Calculated properties

LDA predicts that SnVTiTaS₈ in P2/m (remark: doubtful: it includes the strain energy of another functional's geometry) has a ΔE_mix vs. P2/m TaV₂SnS₈ and P2/m TaTi₂SnS₈ of 11.03 meV atom⁻¹.